Compound  Symmetry  Case  Method  Result
Co₃Sn₂Ge(101̄1) surface  P6/mmm, no. 191  -  r²SCAN  E_surf 1.06 J/m²
KCuO2  Cmcm  temperature: 300  r2SCAN+U  r2SCAN+U Boltzmann-transport lattice thermal conductivity κl along the highest-κ direction at 300 K 13.42 W/(m·K); average lattice thermal conductivity of the isotopically pure crystal at 300 K (BTE, r2SCAN+U) 6.39 W/(m·K); r2SCAN+U BTE 4ph share of heat-carrying phonon scattering at T = 300 K 14.7 %; mean free path at which the normalized cumulative κph reaches 0.5 at 300 K in r²SCAN+U BTE calculations 8.3 nm; a-axis lattice thermal conductivity κ_lat at 300 K (r2SCAN+U, phonon BTE) 2.10 W/(m·K); κ_lat,b (300 K, BTE, r²SCAN+U) 3.38 W/(m·K)